Simulation summary

Compound, Symmetry, Method, Bulk modulus [GPa]
RbSiTe2, "Fmm2, orthorhombic", DFT-r2SCAN, 10
Tl2TiO3, "Pnma, orthorhombic", DFT-r2SCAN, 26
BiSb3S6, "Pmc21, orthorhombic", r²SCAN+rVV10, 32
Ta8Nb8InSe7, "P4mm, tetragonal", r²SCAN+rVV10, 106
NiSn, P63/mmc, DFT-r2SCAN, 126
Na4Mn11O24, P1, r²SCAN+U, 73
Co2TiGe, Fm-3m, DFT-r2SCAN, 199
Y2C, "R-3m, rhombohedral", DFT-PBEsol, 63